Calculated properties

* wolframite-type manganese molybdate [P2/c, No. 13]: r2SCAN+U ΔE$_f$ -2.07 eV per atom; vs observed: MnMoO4 (C2/m): formation enthalpy -2.059 eV/atom (298 K)